| Formula | Symmetry | Case | Theory | Remark | Result |
|---|---|---|---|---|---|
| bare RuO2 film surface, (110) orientation | - | reaction MeOH → OMe* + H* (dissociative adsorption), 1.18 nm² slab cell | r²SCAN+rVV10 | not checked against measurements; r2SCAN+rVV10's magnetism here may be an artefact | adsorption energy prior to reaction, negative for binding -1.69 eV; reaction energy ΔE, separated reactants → product -1.88 eV |
| hydroxylated m-HfO2(001) at a bridging OH coverage of 7.6 nm⁻² | - | N atom (in C11H24N3Zr; bonded to 2 C and Zr) of reacted ZrCp(NMe2)3 (turned into C11H24N3Zr (with H from the slab, on Hf and O)), surface concentration Γ = 0.95 nm⁻² | PBEsol ΔSCF on r²SCAN+rVV10 geometries | its lab check passed, but had no case like this; other products may be lower | N 1s binding energy (referenced to the vacuum level of the adsorbate-free surface, calibrated to one measured line) 402.76 eV |
| aqueous conversion of [TaO(C2H3O2)2(OH)2(H2O)]⁻ (distorted octahedral, singlet, ligand bound by 2 carboxyl O) to [TaO(C2H3O2)2(OH)2]⁻ (pentagonal bipyramidal, singlet, ligand bound by 4 carboxyl O) | - | balanced by liquid water; ligand, in any protonation state: acetate | ωB97M-V/SMD//B3LYP-D4 with no outer waters | not checked against measurements | standard free energy change ΔG° at 25 °C -1.5 kJ/mol |
| cassiterite (tin(IV) oxide) | - | S on the O site, charge +1, spin 1/2, about C2v symmetry, nucleus: Sn with 6 O at 2.03 to 2.07 Å, 4.84 Å from the atom with the most spin | r²SCAN on HSE06 geometries | this charge is never the stable one | net spin within the atom's Voronoi cell -0.001 electrons |
| 4H-carborundum | P63mc, #186 | complex of Cl on the C site and vanadium on the Si site, 4H polytype, charge +1, spin 3/2, on the quasi-cubic site of C and the quasi-cubic site of Si, about Cs symmetry, nucleus: C with 4 Si at 1.86 to 1.89 Å, 6.65 Å from the atom with the most spin, mean of 2 alike | DD-PBE0 on HSE06 geometries | - | ¹³C isotropic hyperfine parameter a_iso 12.2 MHz; dipolar ¹³C hyperfine coupling constant T (A∥ = a_iso + 2T) 0.41 MHz; net spin within the atom's Voronoi cell 0.016 electrons |
| bulk solid SnF4 | I4/mmm | etch reaction SnF4(s) + 4 NH3(g) → Sn(NH2)4(g) + 4 HF(g) | rev-vdW-DF2//r²SCAN+rVV10 | only r2SCAN+rVV10 has a lab check's verdict | ΔE_overall per atom removed 3.54 eV |
| initially bare bixbyite Y2O3(111), after replacing 1.5 O per nm² by 2 Br each | - | reaction O(surface) + Br2(g) → 2 Br(surface) + 1/2 O2(g), 1.94 nm² cell | r²SCAN+rVV10 | not checked against measurements | cumulative average reaction energy up to this coverage, starting from zero -2.44 eV |
| the gas-phase dissociative ionization e⁻ + NbCl5(NMe3) → NbCl5⁺ + NMe3 + 2 e⁻ | - | - | r²SCAN-D4//ωB97X-D3(BJ) | not checked against measurements | thermodynamic threshold (T = 0 K) 10.87 eV |
| amorphous indium zinc oxide with an atomic In:Zn ratio of 1:3 | - | O atom (bonded to 2 In and 2 Zn at 1.93 to 2.44 Å), pristine, quenched model 6 | DFT-r2SCAN | such values missed their lab check; a learned potential made the glass | ¹⁷O quadrupolar coupling constant C_Q 3.58 MHz; quadrupolar asymmetry parameter η_Q 0.59 |
| amorphous In-Ga-Zn-O (In:Ga:Zn = 4:1:1) | - | In atom (bonded to 4 O and 1 H; to 6 O without the defect; 2.22 Å from the defect) at an O vacancy holding two H (charge 0; as two H on metals; the missing O was bonded to 4 In; nearest metals In at 2.1 Å, In at 2.2 Å, In at 2.3 Å, In at 2.4 Å and Ga at 3.2 Å) | DFT-r2SCAN | not checked against measurements; a learned potential made the glass; with the core hole its sign may differ | In 1s binding energy shift in the initial-state approximation, relative to the In mean in the pristine film 0.01 eV; initial-state In 1s core-level binding energy shift relative to the same atom in the defect-free structure 0.24 eV |
| amorphous indium zinc oxide with an atomic In:Zn ratio of 5:1 | - | O atom (bonded to 4 In; 3.57 Å from the defect) at two interstitial H from a split H2 (charge 0; as one H on metal and a hydroxyl; the metals nearest to either H are In at 1.8 Å, Zn at 2.3 Å, Zn at 2.4 Å, In at 2.8 Å and In at 2.8 Å) | LAK on r²SCAN geometries | such values missed their lab check; a learned potential made the glass | ¹⁷O quadrupolar coupling constant C_Q 3.12 MHz |
| Cl at the Σ13 (31-40)[0001] symmetric tilt grain boundary in hcp Ru | - | solute coverage of one atom per 0.83 nm² | DFT-r2SCAN | only its sign was checked against measurements; the host has moments that may be an artifact | free-surface minus interface segregation energy per solute atom (Rice-Wang, negative = embrittling), with the most stable site on either fracture surface -4.67 eV; work of separation with solute minus that without, per area (solute at the most stable site of either fracture surface) -0.90 J m-2 |
| protonolysis reaction IrCl3(g) + H2O2(g) → Ir(OOH)Cl2(g) + HCl(g) | - | - | ωB97M-V//ωB97X-D3(BJ) | - | Eckart tunnelling correction κ for the highest-energy TS at 100 °C 1; Eckart tunnelling correction κ for the highest-energy TS at 200 °C 1; Eckart tunnelling correction κ for the highest-energy TS at 300 °C 1; Eckart tunnelling correction κ for the highest-energy TS at 400 °C 1 |
| La2Si2O7 (amorphous) | - | reaction La-O + NH3 → La-NH2 + H-O of one molecule with one La-O bond, at a representative 2.64 Å La–O bond, with the attacked La coordinated by 8 O, and the leaving O by 1 Si and 3 La at 94°, 98° and 113° to that bond | r²SCAN+rVV10 | not checked against measurements; a learned potential made the glass; the search is unsure in glasses with a metal | encounter complex energy relative to the infinitely separated molecule and glass 0.10 eV |
| the reactant complex of the gas-phase abstraction Ru(MeCp)2 + O → Ru(cyclo[C(CH2)CHCHCHCH])(MeCp) + OH | - | triplet | r²SCAN-D4//ωB97X-D3(BJ) | not checked against measurements | ΔH(298 K) relative to separated reactants -72.8 kJ/mol |
| dissociation of ZrF* into Zr* and F* on the Al-terminated ZrAl3(110) surface of the D0₂₃ phase | - | - | harmonic transition-state theory on optB88-vdW//rev-vdW-DF2 | the same calculation in rev-vdW-DF2 missed its lab check on barriers | log₁₀ of the forward rate constant k_f (s⁻¹) at 200 °C -2.5; log₁₀ of the forward rate constant k_f (s⁻¹) at 300 °C 0.0; log₁₀ of the forward rate constant k_f (s⁻¹) at 400 °C 1.8; log10 of the reverse rate constant in s⁻¹ at 300 °C, per site at unit coverages 7.0 |
| single added water, H₂O or 2OH, in amorphous Ga–Zn–O (Ga:Zn = 5:1 at.) | - | at a site beside a void where it rests at charge 0 as a whole molecule, with O bonded to Ga at 2.05 Å, Fermi level at the conduction band minimum, against water vapour | DD-PBE0 | a learned potential made the glass; not checked against measurements, and a related check on crystals missed; without dispersion; one site in one model; includes a lasting rearrangement of the glass | formation energy at charge 0 -0.43 eV |
| reaction Ti(N(CH3)2)3(Cp)* → Ti(N(CH3)2)3* + (Cp)* on Si-terminated C54-TiSi2(111) precovered with 8.8 Si per nm² | - | simulation cell of 1.82 nm² in the surface plane | harmonic transition-state theory on rev-vdW-DF2 | this method missed its lab check on clean surfaces' barriers; the search may have missed a lower arrangement of the layer; may be too fast, as any rise to the separated fragments isn't counted | log₁₀ of the forward rate constant k_f (s⁻¹) at 200 °C 0.7; log₁₀ of the forward rate constant k_f (s⁻¹) at 300 °C 3.1; log₁₀ of the forward rate constant k_f (s⁻¹) at 400 °C 4.8; log10 of the reaction probability per incident gas molecule at 300 °C -5.4 |
| hydrogenated amorphous silicon, with 10% H (modelled as H12Si108) | - | reaction Si-H + HBr → Si-Br + H2 of one molecule with one Si-H bond, lowest found in a search over such bonds | r²SCAN on r²SCAN+rVV10 geometries | the same calculation in r2SCAN+rVV10 missed its lab check on reaction energies; a learned potential made the glass; some cells of the glass have a lower form | final-state energy relative to the free reactant molecule and pristine glass (by-product in the gas phase, negative if exoergic) -0.75 eV |
| P GB diffusion in fcc Rh (along the Σ7 (321)[-111] symmetric tilt GB) | - | - | RPBE | the same calculation in r2SCAN missed its lab check | segregation energy from the Rh lattice interior, most stable bulk site as reference (negative = stable segregation) -1.66 eV |
| α-AlF3(01-12) at the hexacoordinated surface site | - | ligand transfer F* + SiHCl(CH3)2 → H* + SiFCl(CH3)2, which hands H to a top Al atom (originally bonded to 6 F), lateral cell area of 1.92 nm² | HSE06-D3(BJ)//r²SCAN+rVV10 | not checked against measurements | pre-reaction adsorption energy, negative for a bound state -1.04 eV; reaction energy ΔE = E(separated products) − E(separated reactants) 0.49 eV; energy of the adsorbed products relative to the separated reactants, before desorption -0.90 eV; product desorption energy 1.39 eV |
| monoclinic zirconium(IV) oxide | P21/c, #14 | complex of La on the Zr site and an O vacancy defect, charge -2, spin 1/2, on the O site with 3 Zr at a mean 2.09 Å, about C1 symmetry, nucleus: Zr with 7 O at 2.11 to 2.26 Å, 3.27 Å from the atom with the most spin | r²SCAN on HSE06 geometries | hardly checked against measurements for such a metal; much of the isotropic part may be the PAW potential's error; the isotropic part is numerically unsure by about 3 MHz; the orbital term is left out, and may be large; the isotropic part lacks core polarization; in a test radical the isotropic part was over 25% off the all-electron value | isotropic component of the ⁹¹Zr hyperfine tensor 20.7 MHz |
| amorphous Al2O3 on amorphous InGaZnO4 | - | interstitial O (charge +1; spin moment 1 μB; 5.5 Å into the amorphous InGaZnO4 from the interface; nearest its centre are O at 0.0 Å, O at 1.3 Å and Ga at 2.0 Å) in a stack | PBEsol on HSE06 geometries | atoms' shifts narrowly missed their lab check; one small model of the interface; includes a wider rearrangement of the stack | defect-induced O 1s core-level binding energy shift (initial-state approximation, single atom at 3.4 Å from the defect centre, lower-valued of 2 groups there) 0.00 eV; initial-state ΔBE(O 1s) due to the defect (single atom, higher ΔBE of 2 site types 3.4 Å from defect center) 0.24 eV; initial-state Ga 2p binding energy shift due to the defect, for a single atom 3.4 Å from the defect centre 0.26 eV |
| diamond cubic elemental silicon | Fd-3m, #227 | complex of substitutional Au and the vanadium interstitial, charge +2, spin 1, about C2v symmetry, nucleus: Si with 4 Si at 2.34 to 2.35 Å, 4.8 Å from the atom with the most spin, mean of 2 alike | PBEsol on HSE06 geometries | the isotropic part lacks core polarization | isotropic hyperfine constant a(²⁹Si) -10.9 MHz; silicon-29 dipolar hyperfine coupling constant (A∥ − A_iso)/2 -1.38 MHz |